{"formula": "OH-covered a-SiO2 with 4.1 OH sites per nm²", "case": "reaction O-H* + Si2Cl6 → O-SiCl3* + SiHCl3 (first ligand exchange; SiCl3 = trichlorosilyl), periodic cell with a 1.45 nm² cross section", "xc": "transition-state theory on HSE06-D3(BJ)//r2SCAN+rVV10", "remark": "r2SCAN+rVV10 missed its lab check on barriers; a lower path may exist; one patch of a glass that a learned potential made", "log10(r/s⁻¹) per free site from the gas at 1 Torr and 100 °C": -10.7, "log10(r/s⁻¹) per free site from the gas at 1 Torr and 200 °C": -8.5, "log10(r/s⁻¹) per free site from the gas at 1 Torr and 300 °C": -7.1, "log10(r/s⁻¹) per free site from the gas at 1 Torr and 400 °C": -6.0, "base-10 logarithm of the forward reaction rate constant (s⁻¹) from the adsorbed complex at 100 °C": -9.9, "base-10 logarithm of the forward reaction rate constant (s⁻¹) from the adsorbed complex at 200 °C": -5.3}
{"formula": "reaction Ir(C2H4)2(acac)(g) + 13/2 H2(g) → Ir(s) + 2 CO(g) + 7 CH4(g)", "case": "acac: acetylacetonate", "xc": "optB88-vdW//rev-vdW-DF2", "remark": "this method missed its lab check, putting depositions too far uphill", "ΔE_rxn (electronic) [eV]": -4.98, "ΔG_rxn (200 °C, each gas at 1 bar) [eV]": -5.87, "ΔG_rxn (300 °C, each gas at 1 bar) [eV]": -6.19, "ΔG_rxn (400 °C, each gas at 1 bar) [eV]": -6.48}
{"formula": "one Pb atom on free-standing pristine monolayer 1T-PtS2", "case": "where it lands, in a periodic sheet of 48 atoms", "xc": "r2SCAN+rVV10", "remark": "the spin state depends on the k-mesh", "E_HOMO vs. vacuum level on the side with the atom [eV]": -4.74, "LUMO level, with the atom-side vacuum level as zero [eV]": -4.18}
{"formula": "regular Hf-O bond near the interface of HfO2 on GaN(0001)", "case": "1.4 Å into the amorphous HfO2 from interface 1, the Ga face, (0001), of GaN against HfO2, total charge 0, reaction: among the atoms of Hf-O + H2, a step that breaks H-H and forms O-H, Hf-H and Hf-H", "xc": "HISS", "remark": "one path at one site in one model; not checked against measurements", "reaction energy, ΔE [eV]": -0.07}
{"formula": "amorphous In-Zn oxide (In:Zn = 1:3)", "case": "In atom (bonded to 5 O; 2.68 Å from the defect) at interstitial H (charge +1; as a hydroxyl; nearest metals Zn at 2.2 Å, Zn at 2.5 Å, In at 2.7 Å, In at 2.8 Å and Zn at 2.8 Å)", "xc": "r2SCAN", "remark": "not checked against measurements; a learned potential made the glass; without the cell's charged background, about 0.2 eV higher per unit of positive charge; with the core hole its sign may differ", "initial-state In 1s core-level shift (CLS) from the mean In binding energy in the defect-free film [eV]": -0.32, "initial-state In 1s core-level shift (CLS) from the same atom's binding energy in the pristine structure [eV]": 0.03}
{"formula": "Al(CH3)3* → Al(CH3)2* + CH3* on PF3-precovered (2.9 nm⁻²) Al/Ir-terminated IrAl(110)", "case": "simulation cell of 1.02 nm² in the surface plane", "xc": "harmonic transition-state theory on optB88-vdW//rev-vdW-DF2", "remark": "the same calculation in rev-vdW-DF2 missed its lab check on clean surfaces' barriers; a bond is so stretched that an adsorbate may be little more than its pieces; no saddle, as the path falls straight to the products", "log10(k_rev/s⁻¹) at 300 °C, per site at unit coverages": 6.6}
{"formula": "Cu", "sg": "Fm-3m, no. 225", "case": "pair of substitutional Mn and Si atoms on the Cu sublattice, cell with 108 lattice sites, actual separation 2.60 Å, nominal site separation 2.53 Å, 4 mutual host neighbours", "xc": "PBEsol on rescaled r2SCAN geometries", "remark": "the same calculation in r2SCAN missed its lab check on indium's pairs in Cu and Ag", "E_bind (> 0 attractive, < 0 repulsive) [eV]": 0.048}
{"formula": "bare, unpassivated (10-10) GaN", "case": "Cl atom (bonded to Cl, and to Ga of the surface) of intact adsorbed Cl2, areal coverage of 1.01 per square nanometer", "xc": "r2SCAN on r2SCAN+rVV10 geometries", "remark": "at best metastable, as a reacted form is lower", "ground-state q_Bader(Cl) [e]": -0.09}
{"formula": "TiSi", "sg": "Pnma, no. 62", "case": "calcium-on-titanium substitution", "xc": "optB86b-vdW on r2SCAN geometries", "remark": "not checked against measurements", "Ca impurity formation energy, referenced to bulk Ca and bulk Ti [eV]": 2.16}
{"formula": "CH3CH2I(ads) → CH2CH2I(ads) + H(ads) on acetylacetonate-covered Ru(0001) (2.5 ligands/nm²)", "case": "1.59 nm² cell, acac: acetylacetonate", "xc": "optB88-vdW//rev-vdW-DF2", "remark": "the same calculation in rev-vdW-DF2 missed its lab check on clean surfaces' barriers; an adsorbed state may be short-lived; the barrier may be too high, as the path starts above the reactants' lowest state", "reverse barrier referenced to the products adsorbed separately [eV]": 1.07}
{"formula": "five-coordinate site of CrF3(01-12)", "case": "reaction Cr* + F* + CH4(g) → Cr(CH3)* + HF(g) at a top Cr atom (originally bonded to 5 F), lateral cell area of 1.27 nm²", "xc": "RPBE//r2SCAN+rVV10", "remark": "not checked against measurements; its electronic state is in doubt", "reaction energy of the ligand's uptake [eV]": 1.98}
{"formula": "gas-phase conversion of WO2Cl2 to WO2(SiCl3)Cl via silylation by SiHCl3 with release of HCl", "xc": "ωB97X-D3(BJ)", "R_W–Cl (reacting bond in reactant 1) [angstrom]": 2.25, "MBO(W–Cl) for the reacting bond in the first reactant": 1.09, "atomic charge of W in the first reactant from Hirshfeld population analysis [e]": 0.78, "separation between the H and Si atoms of the second reactant's reacting bond [angstrom]": 1.47, "Mayer bond order of the reacting H-Si bond in the second reactant": 0.94}
{"formula": "nitrogen interstitial close to the SiO2/Si3N4 interface", "case": "located 1.1 Å inside the amorphous SiO2 layer from interface 2, coordinated by 1 N + 1 Si at charge +1 and by 3 Si at charge -3", "xc": "TASK", "remark": "one site in one model; one charge is only metastable; its depth differs with its charge; the same calculation in HSE06 missed its lab check", "(+1/-1) charge transition level above the VBM of amorphous Si3N4 [eV]": -0.07}
{"formula": "reaction of Al(CH3CH(CH2)CH3)2* with NiCl2* to form Al(CH3CH(CH2)CH3)2Cl* and NiCl* on Al-terminated Ni2Al3(10-11)", "xc": "rev-vdW-DF2", "remark": "a lower path, on which other bonds change too, may exist", "nickel-chlorine distance in the activated complex (bond being broken) [angstrom]": 2.57, "transition-state Al–Cl distance for the bond being formed [angstrom]": 3.30, "magnitude of the imaginary frequency at the transition state in the rigid-slab approximation [cm^-1]": 62, "ZPE difference between transition state and initial state [eV]": 0.02}
{"formula": "4H-SiC", "sg": "P63mc, no. 186", "case": "complex of a titanium-on-silicon substitution and hydrogen in an interstitial position, 4H polytype, charge +1, on the Si site with 4 C at 1.88 to 1.89 Å, atom: Ti with 1 H at 1.88 Å, 4 C at 1.96 to 2.15 Å and 3 Si at 2.56 to 2.57 Å, part of the defect", "xc": "r2SCAN ΔSCF", "remark": "such values missed their lab check, which had only other elements", "Ti 2p core-level binding energy shift relative to substitutional Ti on the Si site in charge state 0 [eV]": 0.27, "initial-state term of ΔE_B(Ti 2p) (reference: Ti on the Si site, defect charge 0) [eV]": 0.31, "final-state component of the Ti 2p CLS (vs. Ti_Si with q = 0) [eV]": -0.04}
{"formula": "interstitially incorporated Ti in amorphous Al2O3", "case": "q = 0 e, averaged over the simulation cells", "xc": "r2SCAN+rVV10 on r2SCAN geometries", "remark": "not checked against measurements; a learned potential made the glass; charge or spin leaves the guest in some cells; a lower path may be missing", "activation barrier for moving 10 Å from the ground-state site [eV]": 2.92}
{"formula": "gas-phase dissociation Ni(NMe2)⁺ → Ni + NMe2⁺ (rearranged)", "xc": "ωB97M-V//ωB97X-D3(BJ)", "remark": "not checked against measurements; the double hybrid and the other functionals disagree", "dissociation energy at 0 K [eV]": 1.30}
{"formula": "AlN(10-10), with one F on each top Al and one H on each top N", "case": "recoil ejection of F from the surface, kick along the outward normal to the F atom, which has 1 F-Al bond to the surface and is outermost, 0.93 nm² cell at 0 K", "xc": "r2SCAN molecular dynamics", "remark": "not checked against measurements", "est. post-escape outward K.E. of F (recoil energy 7.99 eV) [eV]": 0.20, "est. post-escape outward K.E. of F (recoil energy 10.34 eV) [eV]": 2.79}
{"formula": "formation of W(SiCl2CH3)(CH3)5 from W(CH3)6 and SiCl2 via gas-phase insertion", "xc": "r2SCAN-D4//ωB97X-D3(BJ) (ωB97X-V for some structures)", "remark": "the same calculation in ωB97M-V missed its lab check on activation energies", "enthalpy of the singlet transition state relative to the separated reactants at 298 K [kJ mol⁻¹]": -9.9}
{"formula": "the reaction Si(CH3)3(OCH(CH2N(CH3)2)(CH3))* → dmap* + Si(CH3)3* on Ni(111)", "case": "dmap: 1-dimethylamino-2-propoxide", "xc": "harmonic transition-state theory on rev-vdW-DF2", "remark": "this method missed its lab check on barriers", "log10 k_f(200 °C) in s⁻¹": -3.0, "log10 k_f(300 °C) in s⁻¹": -0.5, "log10 k_f(400 °C) in s⁻¹": 1.3, "log10(k_rev/s⁻¹) at 300 °C, per site at unit coverages": -1.9, "log10 of the reaction probability per incident gas molecule at 300 °C": -7.3}
{"formula": "gaseous PdH(hfac)", "case": "name: (hexafluoroacetylacetonato)hydridopalladium", "xc": "ωB97X-D3(BJ)", "zero-point vibrational energy (ZPVE) [eV]": 2.080}
{"formula": "atomic hydrogen on Pd(111)", "case": "weakest-bound H at 15.1 atoms/nm² (9/cell), most stable site, others still adsorbed", "xc": "rev-vdW-DF2", "H height above the topmost atoms of the clean surface [angstrom]": 0.93, "shortest d(H–Pd) [angstrom]": 1.81, "distance from H to its nearest H neighbor in the adlayer [angstrom]": 2.76, "QTAIM charge of H [e]": -0.05}
{"formula": "O vacancy with added N near the amorphous Al2O3/amorphous InGa3Zn2O8 interface", "case": "within non-crystalline Al2O3, 5.2 Å from interface no. 1", "xc": "HSE06", "remark": "one site in one model", "total spin moment in charge state +4 [Bohr magnetons]": 1, "N–O bond length, the shortest bond of the N atom, in charge state +4 [angstrom]": 1.133, "intrinsic atomic orbital charge, N atom, q = +4 [e]": 0.18, "largest Hirshfeld-projected spin on any one atom, an N atom, charge state +4 [Bohr magnetons]": 0.49}
{"formula": "zinc-blende CdTe", "sg": "F-43m, no. 216", "case": "bismuth-on-cadmium substitution", "xc": "r2SCAN+rVV10 with HSE06 band edges + a polaron self-interaction correction", "remark": "spin-orbit coupling matters here, and is left out", "(+1/0) donor level above the valence band [eV]": 1.35, "(+1/0) donor level below the conduction band [eV]": 0.22, "measured": "CdTe (F-43m): defect level above the valence band 0.71 eV (single crystal, for Bi, donor, Cd site)"}
{"formula": "interfacial N dangling bond backed by two Si and one Ga, with H added, in Si3N4 on the polar faces of Al0.25Ga0.75N", "case": "Al0.25Ga0.75N(0001) metal face/a-Si3N4 interface 1, 1.1 Å into the Si3N4", "xc": "HSE06", "remark": "one site in one model; a lower structure may be missing; not checked against measurements", "H dissociation energy to an interstitial site 5.7 Å into a-Si3N4, midgap E_F of Al0.25Ga0.75N (positive if bound) [eV]": 1.55}
{"formula": "reaction Hf(MeCp)2(NH3)* → Hf(MeCp)2* + NH3* on Hf/N-terminated HfN(100)", "xc": "rev-vdW-DF2", "remark": "this method puts whole depositions too far uphill", "reaction energy relative to isolated adsorbed species, without coadsorbate interactions [eV]": -1.10}
{"formula": "bare monoclinic-phase HfO2 (001) substrate", "case": "Si atom (in C3H9Si; bonded to 3 C, and to O of the surface) of reacted SiHMe3 (split into C3H9Si (on Hf and O) and H (on Hf)), areal coverage of 0.95 per square nanometer", "xc": "PBEsol ΔSCF on r2SCAN+rVV10 geometries", "remark": "its lab check passed, but had no case like this; the surface is metastable, as it has a lower form; other products may be lower", "Si 2p3/2 binding energy (referenced to the vacuum level of the adsorbate-free surface, calibrated to one measured line) [eV]": 106.50}
{"formula": "β-Si3N4(0001) surface terminated with 6.0 NH2 and 6.0 NH per nm²", "case": "band of the Hf-N stretch of N bonded to two C and Hf (mixed with the torsion of CH3 bonded to N; one mode per cell) at the reacting site after the step N-H* + HfCp(NMe2)3 → N-Hf(C5H5)(NMe2)2* + HNMe2, lateral cell size 1.5 nm²", "xc": "r2SCAN+rVV10", "remark": "the product may have lower forms; less sure, as it couples to atoms that were held", "fraction of the band's vibrational character from the assigned motion [%]": 53}
{"formula": "product complex in the Al(SiCl3)(CH3)Cl + SiCl3CH3 silylation channel of the gas-phase Al(CH3)2Cl + Si2Cl6 reaction", "case": "singlet state", "xc": "r2SCAN-D4//ωB97X-D3(BJ)", "remark": "not checked against measurements", "enthalpy change from the free reactants at 298 K [kJ mol⁻¹]": -63.8}
{"formula": "HfB2", "sg": "P6/mmm, no. 191", "case": "zinc-on-boron substitution, rich limits from the elemental reference phases or the onset of spontaneous vacancy formation, neglecting secondary compound phases", "xc": "PBEsol on r2SCAN geometries", "remark": "not checked against measurements; may not be converged with the cell's size", "solution energy of Zn under Hf-rich conditions, relative to bulk Zn [eV]": 1.51, "solution energy of Zn under B-rich conditions, relative to bulk Zn [eV]": 3.13}
{"formula": "Ta3N5", "sg": "Cmcm, no. 63", "case": "silver in an interstitial position", "xc": "r2SCAN with HSE06 band edges", "remark": "a lower state may be missing; less sure for a partly filled d or f shell; a charge may not be stable", "(+3/+1) transition level above the valence band [eV]": 0.17, "(+3/+1) transition level below the conduction band [eV]": 2.10}
{"formula": "ZrSiO4", "sg": "I41/amd, no. 141", "case": "complex of a phosphorus-on-silicon substitution and a silicon vacancy, charge 0, spin 1/2, about Cs symmetry, nucleus: Zr with 8 O at 2.11 to 2.27 Å, 4.83 Å from the atom with the most spin", "xc": "DD-PBE0 on HSE06 geometries", "remark": "the isotropic part lacks core polarization", "axial hyperfine parameter b of ⁹¹Zr (defined by A∥ = a + 2b) [MHz]": 0.02}